Calculated properties

A substitutional Sb impurity at the Mn site (next to 8 Mn) in Mn₃Si in Fm3̄m, #225 (1 out of 24) was studied in r2SCAN meta-GGA (remark: doubtful: the cells may be in different spin or electronic states, so their differences needn't come from the stated change), where its substitution energy E_sub equals -0.04 eV. Within rVV10, a sheet of VP₂S₆ in R3, #146 (1L) is found to have a work function Φ of 5.86 eV. Within vdW-DF2, Y₃RuAu₂ in P4/mmm, #123 (remark: doubtful: it includes the strain energy of another functional's geometry) is found to have a ΔHf of -0.79 eV atom⁻¹. VSi2 in P3212 was studied in DFT-LDA, where its DOS within ~0.4 eV of EF equals 0.467 states/eV per atom.